First-principles data

Compound & Symmetry & System & Method & Result \\
\hline
Ni$_{9}$Al$_{2}$Ge (nickel aluminum germanide) & P4/mmm, No. 123 & neutral Al-on-Ni antisite defect (site 2 of 4), 48-atom cell & r²SCAN & density of states N(E) averaged over approximately E$_{F}$ ± 0.4 eV 0.596 states/eV per atom; degree of spin polarisation around E$_{F}$ -33.65 %; net spin magnetic moment per cell 5.885 μ_B; max. atomic spin moment m$_{s}$ 0.281 μ_B \\
A15 SnV$_{3}$ & Pm$\bar{3}$n, No. 223 & Mg replacing Sn, 1 in 8 & GGA-PBEsol & density of states N(E) averaged over approximately E$_{F}$ ± 0.4 eV 1.420 states/eV per atom \\